DFT results

formula & case & theory & remark & Ga 1s XPS binding energy shift (initial-state approximation) referenced to the mean of all Ga sites in the defect-free film [eV] & Ga 1s binding energy shift without final-state effects, relative to the same atom in the absence of the defect [eV] \\
\hline
amorphous InGaZnO4 of low density (4.75 g/cm³) & Ga atom (bonded to 4 O; 3.54 Å from the defect) at an O vacancy (charge +2; the missing O was bonded to 1 In, 1 Ga and 1 Zn; nearest metals Zn at 1.7 Å, In at 2.3 Å, Ga at 2.3 Å, Ga at 3.3 Å and Zn at 3.5 Å) & r²SCAN & not checked against measurements; a learned potential made the glass; without the cell's charged background, about 0.2 eV higher per unit of positive charge; with the core hole its sign may differ & 0.44 & 0.23 \\